O-site N near the a-Al₂O₃/a-InGaZnO₄ interface, distance from interface 1 into the amorphous InGaZnO₄: 6.5 Å
functional: r2SCAN
remark: one site in one model; the glass itself may hold the carrier; includes a wider rearrangement of the stack; the same calculation in HSE06 missed its lab check
ε(+3/+2) − E_VBM, a-InGaZnO₄: 1.23 eV
ε(+2/-1) − E_VBM, a-InGaZnO₄: 1.39 eV

V_O with added H near the a-SiO₂/a-InGaZnO₄ interface (model 2), distance from interface 1 into the amorphous SiO₂: 1.7 Å
functional: HSE06
remark: one site in one model; a metastable level; the passivant doesn't stay bonded at the defect; a nearby site is lower; a lower state of another sort isn't counted; includes a wider rearrangement of the stack; its depth differs with its charge; this method missed its lab check
ε(+1/-1) − E_VBM, a-InGaZnO₄: 2.51 eV